## Sr6AsP2N [P21/c]
r²SCAN+rVV10 results
elastic constant C11: 68.3 GPa
elastic constant C12: 34.5 GPa
elastic constant C13: 27.9 GPa
elastic constant C22: 86.9 GPa
elastic constant C23: 27.3 GPa
elastic constant C33: 62.2 GPa

## Bi5AuBa8 [I-4, #82]
r²SCAN+rVV10 results
Bi 6p orbital occupancy per atom: 4.9
mean energy of the filled bismuth 6p states measured from the valence band edge: -0.90 eV

## AgHg2InS4 [I-42m]
r²SCAN+rVV10 results
effective mass of electrons: 0.06 m_0

## Y4Ge2C [Cmce]
r²SCAN results
interband ε2 at 0.5 eV: 24
interband ε2 at 0.75 eV: 19
interband ε2 at 1 eV: 17
interband ε2 at 1.25 eV: 16
interband ε2 at 1.5 eV: 16
interband ε2 at 2 eV: 14

## La2AlCrS6 [P21/c]
r²SCAN results
pressure derivative of the band gap: 26.3 meV/GPa
theoretical change in band gap per unit volumetric strain: -2.25 eV
theoretical slope of the minimum direct gap vs. ln(V/V0): -2.25 eV
slope of ln(magnetic moment) vs. ln(volume): 0.33
bulk modulus under hydrostatic loading: 85.5 GPa

## BiIr4S8 [C2/m]
r²SCAN results
formation energy: -0.53 eV per atom

## Cs2KCu2Cl6 [C2/m]
r²SCAN+U+rVV10 results
formation energy: -1.55 eV per atom

## Fe3Ni7 [C2/m]
r²SCAN results
electronic density of states at the Fermi level N(EF): 0.60 per eV per atom

## Tl3SbO7 [Cmcm]
r²SCAN results
interband ε2 at 0.5 eV: 0.64
interband ε2 at 0.75 eV: 0.43
interband ε2 at 1 eV: 0.59
interband ε2 at 1.25 eV: 1.2
interband ε2 at 1.5 eV: 1.8
interband ε2 at 2 eV: 2.3

## Ga4NiTb [Cmcm, #63]
r²SCAN results
absorption cross section per unit volume of a small sphere in water from 400 to 700 nm: 12 μm²/μm³
absorption cross section per unit volume of a small sphere in water from 700 to 1350 nm: 4.1 μm²/μm³

## Al2K3Sb3 [Cmcm, #63]
r²SCAN+rVV10 results
Bader volume averaged over K sites: 24.3 Å^3
Bader volume averaged over Al sites: 11.1 Å^3
Bader volume averaged over Sb sites: 58.7 Å^3

## Cu2AcPbF8 [I-4, #82]
r²SCAN+U results
Ac 6d orbital occupancy per atom: 0.8
occupied Ac 6d band center relative to the Fermi level: -5.88 eV
Ac 5f orbital occupancy per atom: 0.4
occupied Ac 5f band center relative to the Fermi level: -5.43 eV
F 2p orbital occupancy per atom: 5.6
occupied F 2p band center relative to the Fermi level: -5.22 eV